{"formula": "rupture of the Si–O bond of SiH(SiH3)2-OH, a molecular model of silicon, by H3PO4 in aqueous medium", "case": "1 M etchant, +3 explicit H2O, direct reaction, no adduct formed", "xc": "ωB97M-V/SMD//B3LYP-D4", "remark": "this method missed its lab check", "electronic energy change on forming the reactant complex from the isolated reactants [kJ/mol]": -39.1, "electronic energy of the transition state relative to the separated reactants (Si-O forms, Si-O breaks and 3 H transfers) [kJ/mol]": -0.3, "ΔE_el(separated reactants → product complex) [kJ/mol]": -47.4}
{"formula": "aqueous cleavage of the B-O bond of B(OH)2-OSi(OH)3 (a cluster model of borosilicate glass) by water (helped by F⁻)", "case": "1 M etchant, 3 more waters treated explicitly, associative channel", "xc": "ωB97M-V/SMD//B3LYP-D4", "remark": "this method missed its lab check", "electronic energy change on forming the reactant complex from the isolated reactants [kJ/mol]": -69.5, "electronic energy ΔE of the first TS (formation of the boron-oxygen bond) with the isolated reactants as zero [kJ/mol]": -51.1, "E_el(INT1, adduct) − E_el(separated reactants) [kJ/mol]": -60.1, "electronic energy of TS2 (H transfer) relative to the separated reactants [kJ/mol]": -45.2, "INT2 (adduct) electronic energy relative to infinitely separated reactants [kJ/mol]": -53.7, "TS3 electronic energy referenced to the free reactants (B-O bond-breaking and H-transfer step) [kJ/mol]": -34.9}
{"formula": "the aqueous cleavage of the Si-Si bond of Si(OH)3-SiH3 (a cluster model of silicon) by NH3", "case": "3 further explicit waters, etchant at 1 mol/L, associative path", "xc": "ωB97M-V/SMD//B3LYP-D4", "remark": "this method missed its lab check", "electronic energy change on forming the reactant complex from the isolated reactants [kJ/mol]": -49.4, "electronic energy ΔE of the first TS (formation of the silicon-nitrogen bond) with the isolated reactants as zero [kJ/mol]": -21.6, "E_el(INT1, adduct) − E_el(separated reactants) [kJ/mol]": -27.8, "electronic energy of TS2 (Si–Si bond cleavage) relative to separated reactants [kJ/mol]": 29.7, "electronic energy ΔE of intermediate 2 (after bond scission, with a new group bound to the centre) referenced to the free reactants [kJ/mol]": 18.2, "third-step (H transfer) transition-state electronic energy relative to the reactants at infinite separation [kJ/mol]": 29.3}
{"formula": "cleavage of the Si–Si bond in the Si cluster model SiH2(OH)-SiH2F by aqueous OH⁻", "case": "1 M etchant, 3 more waters treated explicitly, associative channel", "xc": "ωB97M-V/SMD//B3LYP-D4", "remark": "this method missed its lab check", "electronic energy change on forming the reactant complex from the isolated reactants [kJ/mol]": -80.0, "electronic energy of the first transition state (Si–O bond formation with hydrogen transfer) with respect to the isolated reactants [kJ/mol]": -40.5, "E_el(INT1, adduct) − E_el(separated reactants) [kJ/mol]": -85.3, "electronic energy of TS2 (Si–Si bond cleavage) relative to separated reactants [kJ/mol]": -64.6, "electronic energy ΔE of intermediate 2 (after bond scission, with a new group bound to the centre) referenced to the free reactants [kJ/mol]": -88.5, "third-step (H transfer) transition-state electronic energy relative to the reactants at infinite separation [kJ/mol]": -75.6}
{"formula": "water attack on cluster-modeled HfO2 (Hf(OH)2F-OHf(OH)3) with Hf-O bond rupture in aqueous solution", "case": "microsolvated by 3 additional waters, hydrolysis in pure water", "xc": "ωB97M-V/SMD//B3LYP-D4", "remark": "this method missed its lab check; includes the metal's uptake of water; the metal may hold too few waters; forms with a further bridge, which can be much lower, were left out", "electronic energy change on forming the reactant complex from the isolated reactants [kJ/mol]": -174.1, "electronic activation energy ΔE‡ for breaking the Hf–O bond, referenced to infinitely separated reactants [kJ/mol]": -118.1, "ΔE_el(separated reactants → product complex) [kJ/mol]": -131.2}
{"formula": "SiF3–CH3 + F⁻(aq) (Si–C cleavage, low-k OSG cluster model)", "case": "no further explicit waters, etchant at 1 mol/L, associative path", "xc": "ωB97M-V/SMD//B3LYP-D4", "remark": "this method missed its lab check; with so few waters the separated reactants lie too high, so the etchant seems too reactive", "electronic energy change on forming the reactant complex from the isolated reactants [kJ/mol]": -5.1, "ΔE_elec of the intermediate (adduct) vs. separated reactants [kJ/mol]": -112.3}
{"formula": "the aqueous cleavage of the Si-O bond of Si(OH)2F-OSi(OH)3 (a cluster model of SiO2) by HF with acetic acid", "case": "3 further explicit waters, etchant at 1 mol/L, its parts already together, associative path", "xc": "ωB97M-V/SMD//B3LYP-D4", "remark": "this method missed its lab check", "electronic energy change on forming the reactant complex from the isolated reactants [kJ/mol]": -66.3, "electronic energy ΔE of the first TS (formation of the silicon-fluorine bond) with the isolated reactants as zero [kJ/mol]": -49.5, "E_el(INT1, adduct) − E_el(separated reactants) [kJ/mol]": -67.5, "electronic energy of the second saddle point (2 H transferred) relative to the separated-reactant asymptote [kJ/mol]": -39.5, "INT2 (adduct) electronic energy relative to infinitely separated reactants [kJ/mol]": -52.6, "ΔE_el of the Si–O bond-breaking transition state TS3 vs. separated reactants [kJ/mol]": -45.6}
{"formula": "the aqueous cleavage of the Si-C bond of SiF-CH2 at a corner of the cage Si4(CH2)6, whose other corners bear H (a cluster model of SiC) by HF2⁻", "case": "3 further explicit waters, etchant at 1 mol/L, associative path", "xc": "ωB97M-V/SMD//B3LYP-D4", "remark": "this method missed its lab check", "electronic energy change on forming the reactant complex from the isolated reactants [kJ/mol]": -26.0, "electronic energy ΔE of the first TS (formation of the silicon-fluorine bond) with the isolated reactants as zero [kJ/mol]": 42.6, "ΔE_elec of the intermediate (adduct) vs. separated reactants [kJ/mol]": 36.7, "electronic energy of the second transition state (Si–C bond breaking with hydrogen transfer) with respect to the isolated reactants [kJ/mol]": 104.5, "ΔE_el(separated reactants → product complex) [kJ/mol]": -96.6}